Pt3Ni2Pd4 (No. 42) was studied in vdW-DF-cx (remark: doubtful: it includes the strain energy of another functional's geometry), where its mixing energy relative to Pd4Ni5 and Pd4Pt5 in the I4/mmm structure equals -15.30 meV/atom.